Simulation summary

Within r2SCAN+rVV10, IrBiYO5 [P21/c] is found to have a formation energy per atom of -1.97 eV/atom.